According to mBEEF, orthorhombic hafnium tungsten nitride Hf₂W₂N₃ (Imm2) (remark: doubtful: it includes the strain energy of another functional's geometry) has an energy of formation of -0.8 eV/atom.
According to vdW-DF2, trigonal tin zinc selenide SnZnSe₂ (P3m1) (at 4 GPa) has a volume of 28 Å³/atom.
At the r²SCAN+D3(BJ) level, zinc-blende HgS shows an energy of formation of -0.2 eV/atom. Experimentally, it has a formation enthalpy of -54 kJ/mol (black, cubic, 298 K).
According to HSE06, Zn6STe5 (P3m1) (+3% biaxial strain in the (10-10) plane) has a lattice constant c of 21.58 Å, a density of 5.160 g/cm³, a mean distance to the nearest neighbour of 2.589 Å, a shortest distance from Zn to its first shell of neighbours of 2.390 Å, a longest distance from Zn to its first shell of neighbours of 2.718 Å and a strain normal to the (10-10) plane of -2.108 %.
At the HSE06 level, rhombohedral strontium iron bismuth oxide SrFeBi₂O₆ (R3) (spins 120° spiral) shows a net moment of 0.0 μB/atom.
At the r²SCAN-L level, tetragonal intermetallic HfCrAu₆ (P4/mmm) (remark: not the ground state) shows a density of states within about 0.2 eV of the Fermi level of 0.592 states/eV per atom, a spin polarisation near the Fermi level of 0.76 % and a largest spin moment on one atom of 3.989 μB.
At the r²SCAN level, tetragonal intermetallic Mn₂Pd₃Al (P4mm) (spins alternating (110) planes) shows a net moment of 0.0 μB/atom.
According to LDA, CoAl3 (P63/mmc) (+2.25% uniaxial strain along [0001]) has a volume of 14 Å³/atom.